Q: What does r2SCAN meta-GGA give for La₃AlO₆ (Cmc2₁, #36)?
A: The Debye mean of the sound speeds is 3.26 km/s, the highest sound speed in any direction is 6.37 km/s, the lowest sound speed in any direction is 2.46 km/s, the acoustic impedance of a polycrystal is 33.1 MRayl and the least lattice thermal conductivity at 300 K by Cahill's model is 0.91 W/(m K).

Q: What does r2SCAN meta-GGA give for ScTi₇Ta₈C₁₆ (P1̄, #2) (remark: metallic, and in good metals electrons carry most of the heat)?
A: The Debye mean of the sound speeds is 5.25 km/s, the highest sound speed in any direction is 7.95 km/s, the lowest sound speed in any direction is 4.61 km/s, the acoustic impedance of a polycrystal is 75.5 MRayl and the least lattice thermal conductivity at 300 K by Cahill's model is 1.48 W/(m K).

Task: estimate the r2SCAN+U result for Zn₄Cr₃Sb(P₂O₇)₄ (P1, #1).
Answer: Debye mean of the sound speeds 3.21 km/s, highest sound speed in any direction 8.20 km/s, lowest sound speed in any direction 1.68 km/s, acoustic impedance of a polycrystal 22.8 MRayl and least lattice thermal conductivity at 300 K by Cahill's model 1.11 W/(m K)

Q: What does r2SCAN meta-GGA give for HfAs₂ (hafnium diarsenide) (Pnma, #62) (remark: metallic, and in good metals electrons carry most of the heat)?
A: The Debye mean of the sound speeds is 3.19 km/s, the highest sound speed in any direction is 5.15 km/s, the lowest sound speed in any direction is 2.56 km/s, the acoustic impedance of a polycrystal is 47.4 MRayl and the least lattice thermal conductivity at 300 K by Cahill's model is 0.77 W/(m K).

Q: What does r2SCAN+rVV10 give for BaMn₂O₄ (P2₁/m, #11)?
A: The Debye mean of the sound speeds is 2.99 km/s, the highest sound speed in any direction is 7.26 km/s, the lowest sound speed in any direction is 1.93 km/s, the acoustic impedance of a polycrystal is 29.4 MRayl and the least lattice thermal conductivity at 300 K by Cahill's model is 0.94 W/(m K).

Task: estimate the r2SCAN meta-GGA result for Lu₁₇Al₆MoO₃₆ (P1, #1).
Answer: Debye mean of the sound speeds 3.38 km/s, highest sound speed in any direction 6.16 km/s, lowest sound speed in any direction 2.69 km/s, acoustic impedance of a polycrystal 49.3 MRayl and least lattice thermal conductivity at 300 K by Cahill's model 1.07 W/(m K)

Task: estimate the r2SCAN meta-GGA result for Sr5BeNb36O96 (Pm).
Answer: Debye mean of the sound speeds 4.22 km/s, highest sound speed in any direction 7.77 km/s, lowest sound speed in any direction 3.45 km/s, acoustic impedance of a polycrystal 34.3 MRayl and least lattice thermal conductivity at 300 K by Cahill's model 1.19 W/(m K)

Task: estimate the r2SCAN+U result for Ba₁₆Sc₇TiMo₈O₄₈ (Fmm2, #42).
Answer: Debye mean of the sound speeds 4.31 km/s, highest sound speed in any direction 6.89 km/s, lowest sound speed in any direction 3.74 km/s, acoustic impedance of a polycrystal 41.6 MRayl and least lattice thermal conductivity at 300 K by Cahill's model 1.16 W/(m K)

Task: estimate the r2SCAN meta-GGA result for ordered Ba₀.₁₂₅Ca₀.₈₇₅F₂ (Fm3̄m, #225).
Answer: Debye mean of the sound speeds 3.67 km/s, highest sound speed in any direction 6.61 km/s, lowest sound speed in any direction 2.98 km/s, acoustic impedance of a polycrystal 21.9 MRayl and least lattice thermal conductivity at 300 K by Cahill's model 1.04 W/(m K)

Q: What does r2SCAN meta-GGA give for MoAl₄ (Cm, #8) (remark: metallic, and in good metals electrons carry most of the heat)?
A: The Debye mean of the sound speeds is 4.79 km/s, the highest sound speed in any direction is 8.01 km/s, the lowest sound speed in any direction is 3.76 km/s, the acoustic impedance of a polycrystal is 31.1 MRayl and the least lattice thermal conductivity at 300 K by Cahill's model is 1.15 W/(m K).

Q: What does r2SCAN+rVV10 give for HgInGaS₄ (I4̄, #82)?
A: The Debye mean of the sound speeds is 2.06 km/s, the highest sound speed in any direction is 3.88 km/s, the lowest sound speed in any direction is 1.34 km/s, the acoustic impedance of a polycrystal is 17.9 MRayl and the least lattice thermal conductivity at 300 K by Cahill's model is 0.47 W/(m K).

Q: What does r2SCAN+U give for ordered MnGe₀.₀₆₂₅Si₀.₉₃₇₅O₃ (P1, #1)?
A: The Debye mean of the sound speeds is 3.93 km/s, the highest sound speed in any direction is 8.16 km/s, the lowest sound speed in any direction is 3.02 km/s, the acoustic impedance of a polycrystal is 24.6 MRayl and the least lattice thermal conductivity at 300 K by Cahill's model is 1.22 W/(m K).

Task: estimate the r2SCAN meta-GGA result for Sc₃AlO₆ (R3̄, #148).
Answer: Debye mean of the sound speeds 5.48 km/s, highest sound speed in any direction 9.65 km/s, lowest sound speed in any direction 4.45 km/s, acoustic impedance of a polycrystal 35.4 MRayl and least lattice thermal conductivity at 300 K by Cahill's model 1.50 W/(m K)

Q: What does r2SCAN+U give for Ba16LaMn7O32 (C2/m)?
A: The Debye mean of the sound speeds is 3.14 km/s, the highest sound speed in any direction is 5.59 km/s, the lowest sound speed in any direction is 2.50 km/s, the acoustic impedance of a polycrystal is 32.3 MRayl and the least lattice thermal conductivity at 300 K by Cahill's model is 0.88 W/(m K).

Q: What does r2SCAN+U give for ScWO₄ (Cmmm, #65)?
A: The Debye mean of the sound speeds is 4.17 km/s, the highest sound speed in any direction is 8.33 km/s, the lowest sound speed in any direction is 2.50 km/s, the acoustic impedance of a polycrystal is 49.5 MRayl and the least lattice thermal conductivity at 300 K by Cahill's model is 1.28 W/(m K).

Task: estimate the r2SCAN meta-GGA result for Sr₂Zn₃As₂O₂ (I4/mmm, #139).
Answer: Debye mean of the sound speeds 3.11 km/s, highest sound speed in any direction 5.48 km/s, lowest sound speed in any direction 2.64 km/s, acoustic impedance of a polycrystal 28.2 MRayl and least lattice thermal conductivity at 300 K by Cahill's model 0.79 W/(m K)

Q: What does r2SCAN meta-GGA give for Sc₃Rh₃SiP₂ (P6̄2m, #189) (remark: metallic, and in good metals electrons carry most of the heat)?
A: The Debye mean of the sound speeds is 3.94 km/s, the highest sound speed in any direction is 6.80 km/s, the lowest sound speed in any direction is 2.98 km/s, the acoustic impedance of a polycrystal is 42.7 MRayl and the least lattice thermal conductivity at 300 K by Cahill's model is 1.05 W/(m K).

Q: What does r2SCAN meta-GGA give for Cu₁₆CdFe₇Sn₈Se₃₂ (I4̄2m, #121)?
A: The Debye mean of the sound speeds is 2.30 km/s, the highest sound speed in any direction is 4.43 km/s, the lowest sound speed in any direction is 1.55 km/s, the acoustic impedance of a polycrystal is 23.1 MRayl and the least lattice thermal conductivity at 300 K by Cahill's model is 0.54 W/(m K).

Q: What does r2SCAN+rVV10 give for Li2Mg3Si2 (R3m)?
A: The Debye mean of the sound speeds is 5.35 km/s, the highest sound speed in any direction is 8.31 km/s, the lowest sound speed in any direction is 4.09 km/s, the acoustic impedance of a polycrystal is 14.4 MRayl and the least lattice thermal conductivity at 300 K by Cahill's model is 1.14 W/(m K).

Q: What does r2SCAN meta-GGA give for arsenopyrite-type FeAsTe?
A: The Debye mean of the sound speeds is 3.86 km/s, the highest sound speed in any direction is 6.14 km/s, the lowest sound speed in any direction is 3.08 km/s, the acoustic impedance of a polycrystal is 44.8 MRayl and the least lattice thermal conductivity at 300 K by Cahill's model is 0.91 W/(m K).

Q: What does r2SCAN meta-GGA give for ordered In₁.₅Ga₀.₅O₃ (R3̄, #148)?
A: The Debye mean of the sound speeds is 3.57 km/s, the highest sound speed in any direction is 6.70 km/s, the lowest sound speed in any direction is 2.79 km/s, the acoustic impedance of a polycrystal is 43.5 MRayl and the least lattice thermal conductivity at 300 K by Cahill's model is 1.12 W/(m K).

Task: estimate the r2SCAN+rVV10 result for CuZn₂GaTe₄ (I4̄2m, #121).
Answer: Debye mean of the sound speeds 2.36 km/s, highest sound speed in any direction 4.19 km/s, lowest sound speed in any direction 1.71 km/s, acoustic impedance of a polycrystal 23.0 MRayl and least lattice thermal conductivity at 300 K by Cahill's model 0.48 W/(m K)

Task: estimate the r2SCAN meta-GGA result for scheelite yttrium lithium fluoride.
Answer: Debye mean of the sound speeds 3.23 km/s, highest sound speed in any direction 6.54 km/s, lowest sound speed in any direction 1.93 km/s, acoustic impedance of a polycrystal 23.0 MRayl and least lattice thermal conductivity at 300 K by Cahill's model 1.06 W/(m K)

Q: What does r2SCAN+rVV10 give for BiScO₃ (bismuth scandate) (R3c, #161)?
A: The Debye mean of the sound speeds is 2.73 km/s, the highest sound speed in any direction is 5.37 km/s, the lowest sound speed in any direction is 1.91 km/s, the acoustic impedance of a polycrystal is 34.9 MRayl and the least lattice thermal conductivity at 300 K by Cahill's model is 0.86 W/(m K).